- Fe9Ga7O24 (P1): r2SCAN+U bulk modulus B0 192 GPa
- CoTeSe₂ (P2₁/m, #11): r2SCAN+rVV10 elastic constant C11 84.0 GPa, elastic constant C12 22.0 GPa, elastic constant C13 16.2 GPa, elastic constant C22 127 GPa, elastic constant C23 8.8 GPa, elastic constant C33 35.3 GPa
- C₆H₆OS₄ (Cc, #9): r2SCAN+rVV10 average net Bader charge per C atom 0.02 e, average net Bader charge per H atom 0.06 e, average net Bader charge per O atom -1.19 e, average net Bader charge per S atom 0.19 e
- Ba₃Sc₂O₅I₂ (I4/mmm, #139): r2SCAN+rVV10 formation energy -3.18 eV/atom
- Li₃MgHg₂ (P3̄m1, #164): DFT (r2SCAN) first-neighbor distance r(Li–Hg) 2.75 Å, closest Li–Li contact distance 2.90 Å, first-neighbor distance r(Li–Mg) 2.93 Å
- La₄Os₆O₁₉ (I23, #197): DFT (r2SCAN) solar energy absorption of an opaque layer 76 %, visible light transmission (VLT) through a 10 nm film 83 %, absorptive part ε2 of the interband dielectric function averaged from 800 to 2500 nm 8.2
- KTlAgCl4 (Cmcm): r2SCAN+rVV10 reflectivity at 450 nm 6 %, reflectivity at 550 nm 3 %, reflectivity at 633 nm 9 %, reflectivity at 650 nm 8 %
- KLuCr2O8 (P-3m1): r2SCAN shifted to the HSE06 gap threshold energy for direct absorption of 1 per micrometer 4.05 eV, computed blueshift of the absorption onset from the bandgap 0.07 eV, threshold energy for direct absorption of 10 per micrometer 4.13 eV, optical absorption coefficient for vertical transitions at a wavelength of 589 nm 0.00 per μm, ideal PCE at 0.5 μm absorber thickness (direct transitions only) 0.0 %